First-principles data

With r²SCAN, we obtain for an O atom (bonded to 2 In and 2 Zn; 2.67 Å from the defect) at an O vacancy holding two H (charge +2; as one H on metal and a hydroxyl; the missing O was bonded to 2 In, 1 Ga and 1 Zn; nearest metals Ga at 1.7 Å, Zn at 2.0 Å, In at 2.6 Å, In at 2.9 Å and Ga at 3.1 Å) in amorphous InGaZnO₄ with a low mass density of 5.53 g cm⁻³ (remark: not checked against measurements; a learned potential made the glass; without the cell's charged background, about 0.2 eV higher per unit of positive charge; with the core hole its sign may differ) an initial-state O 1s binding-energy shift (relative to its element's mean in the defect-free film) of 0.35 eV and an initial-state O 1s binding-energy shift (relative to the same atom without the defect) of 0.34 eV.